{"formula": "Ti5Ta3C4", "sg": "Cm", "case": "neutral C vacancy (next to 1 Ta and 5 Ti), 24-atom cell", "xc": "DFT-PBEsol", "density of states within about 0.4 eV of the Fermi level [states/eV per atom]": 0.741}
{"formula": "CaPd12", "sg": "P6/mmm", "case": "substitutional Ni impurity at the Pd site (10-fold site), 1/36 substitution", "xc": "r2SCAN+rVV10", "density of states within about 0.4 eV of the Fermi level [states/eV per atom]": 1.279, "spin polarisation near the Fermi level [%]": -7.52, "largest spin moment on one atom [μB]": 1.208}